First-principles data

1. dissociation step *RuH(PF₂)₂(PF₃) → *RuH(PF₂)(PF₃) + *PF₂ on the (0001) facet of Ru: rev-vdW-DF2 (remark: this method puts whole depositions too far uphill) ΔE of reaction with adsorbates at infinite separation 0.24 eV
2. bare Cu(111), reaction Hf(OtBu)4 → Hf(OtBu)3* + OtBu* (Hf(OtBu)4 = tetrakis(tert-butoxo)hafnium) at a full inhibitor layer of butanethiol (bound by BuSH → C4H9S* + ½ H2; 6.1 per nm²), 1.48 nm² cell: r2SCAN+rVV10 (remark: not checked against measurements; a product has no bond to the surface, and might desorb; a surface atom is drawn up, over an unknown barrier; includes a rearrangement of the surface; the inhibitors move aside, over an unknown barrier) reaction energy from the separated reactants to the adsorbed products 2.40 eV
3. borophosphosilicate glass with three B and two P to 14 Si (modelled as Si28B6P4O75), reaction Si-O + H2O → Si-OH + H-O of one molecule with one Si-O bond, at one 1.64 Å bond picked as typical, with the attacked Si bonded to 4 O, and the leaving O to 2 Si at an angle of 128° to the bond: r2SCAN+rVV10 (remark: this method missed its lab check on reaction energies; the glass is a bond-switching model) E(product) − E(empty glass) − E(free molecule) 0.03 eV
4. a-Si₂N₂O, reaction Si-N + HBr → Si-Br + H-N of one molecule with one Si-N bond, one bond picked for low TS energy, r = 1.73 Å, attacked Si coordination: 1 O + 3 N, leaving N coordination: 3 Si (93°, 156° to the bond): PBE0-D3(BJ) on r2SCAN+rVV10 geometries (remark: the same calculation in r2SCAN+rVV10 missed its lab check on reaction energies; a learned potential made the glass; the attacked bond doesn't fully break) E(product) − E(empty glass) − E(free molecule) 0.01 eV
5. reaction cyclo[C(CH3)(O)CHCHCHCH]* → (MeCp)* + O* on Rh(111): RPBE//rev-vdW-DF2 (remark: not checked against measurements) ΔE of reaction with adsorbates at infinite separation -0.84 eV
6. α-cristobalite SiO2(101) with 4.9 single silanols per nm², reaction La-O-H* + Hf(NMe2)4 → La-O-Hf(NMe2)3* + HNMe2 (next cycle's ligand exchange; following O-H* + LaCp3 → O-La(C5H5)2* + CpH and then O-La(C5H5)2* + H2O → O-La(C5H5)(OH)* + CpH and then O-La(C5H5)(OH)* + H2O → O-La(OH)2* + CpH; the grafted La is bonded to two O and two OH of the surface), 1.63 nm² cell: ωB97M-V//r2SCAN+rVV10 (remark: not checked against measurements) ΔE_rxn from the separated reactants to the separated products -1.81 eV, reaction energy ΔE, separated reactants → adsorbed products (before desorption) -3.06 eV, desorption energy of the volatile product 1.24 eV
7. the reaction C2H2* + O* → CHC* + OH* on Mo(110): optB88-vdW//rev-vdW-DF2 (remark: not checked against measurements) ΔE of reaction with adsorbates at infinite separation 1.10 eV
8. reaction Pt(acac)* → Pt(CH3C(O)CHC(CH2)O)* + H* on Si-terminated PtSi(011) (axes b < a < c), acac: acetylacetonate: optB88-vdW//rev-vdW-DF2 (remark: this method puts whole depositions too far uphill) ΔE of reaction with adsorbates at infinite separation -0.02 eV